Within DFT (PBE), HfSnO4 (P2/c) is found to have an electron effective mass of 0.43 m_e.
lead mercury hydride (Pb2HgH6) (I4/mmm) was studied in DFT (r2SCAN), where its volume equals 12.6 Å³/atom.
Within DFT (LDA), Bi1 Ga1 Ge1 Se4 (I-4m2) is found to have a density of states at the Fermi level of 0.355 states/eV per atom.
Within DFT (LDA), Ge1 Si9 (R3m) (-3% biaxial strain in the (0001) plane) is found to have a strain normal to the (0001) plane of 1.454 %.
Within DFT (r2SCAN), a sheet of HfZrBi2Br2 (+1% biaxial strain in its plane) is found to have a work function of 4.37 eV.
LaRu4P12 (Im-3) (-1% biaxial strain in the (001) plane) was studied in DFT (PBEsol), where its density equals 5.929 g/cm³, its mean distance to the nearest neighbour equals 2.336 Å, its shortest distance from P to its first shell of neighbours equals 2.270 Å, its longest distance from P to its first shell of neighbours equals 2.345 Å and its strain normal to the (001) plane equals 0.711 %.
A sheet of SnSSe was studied in hybrid DFT (HSE06), where its calculated smallest direct gap equals 1.949 eV.
Within DFT (PBEsol), cadmium zinc selenide (CdZn4Se5) (I-4m2) is found to have an electron effective mass of 0.08 m_e.
nickel vanadium antimonide (Ni2VSb) (Fm-3m) was studied in DFT (PBE), where its formation energy equals -0.04 eV/atom.
Ag2 As1 Bi1 S6 Sn1 (P312) was studied in DFT (LDA), where its formation energy equals -0.26 eV/atom.
Within BLYP, Ti2AlC MAX phase is found to have a density of states within about 0.2 eV of the Fermi level of 0.374 states/eV per atom.
tungsten sulfide (WS3) (P4/mbm) was studied in DFT (PBEsol), where its formation energy equals -0.16 eV/atom.